DFT results

- ZrC (zirconium(IV) carbide) (Fm-3m), cobalt impurity atoms dissolved, chemical potentials bounded by the elemental phases or spontaneous vacancy formation, competing compounds not considered: RPBE on r2SCAN geometries (remark: the same calculation in r2SCAN missed its lab check) activation energy for C-vacancy-mediated diffusion at equilibrium under Zr-rich conditions, referenced to the most stable site 1.56 eV, equilibrium activation energy Q for diffusion via C vacancies in the C-rich limit, measured from its lowest-energy site 3.17 eV
- MoC (molybdenum monocarbide) (P-6m2), gold impurity atoms dissolved, chemical potentials bounded by the elemental phases or spontaneous vacancy formation, competing compounds not considered: optB86b-vdW on r2SCAN geometries (remark: the same calculation in r2SCAN missed its lab check; this route is in doubt) activation energy for C-vacancy-mediated diffusion at equilibrium under Mo-rich conditions, referenced to the most stable site 6.96 eV, equilibrium activation energy Q for diffusion via C vacancies in the C-rich limit, measured from its lowest-energy site 8.31 eV
- HfC (hafnium(IV) carbide) (Fm-3m), manganese impurity atoms dissolved, chemical potentials bounded by the elemental phases or spontaneous vacancy formation, competing compounds not considered: RPBE on r2SCAN geometries (remark: the same calculation in r2SCAN missed its lab check) activation energy for C-vacancy-mediated diffusion at equilibrium under Hf-rich conditions, referenced to the most stable site 4.47 eV, equilibrium activation energy Q for diffusion via C vacancies in the C-rich limit, measured from its lowest-energy site 7.83 eV
- WC (tungsten monocarbide) (P-6m2), tin impurity atoms dissolved, chemical potentials bounded by the elemental phases or spontaneous vacancy formation, competing compounds not considered: r2SCAN (remark: this method missed its lab check; this route is in doubt) activation energy for C-vacancy-mediated diffusion at equilibrium under W-rich conditions, referenced to the most stable site 9.39 eV, equilibrium activation energy Q for diffusion via C vacancies in the C-rich limit, measured from its lowest-energy site 10.77 eV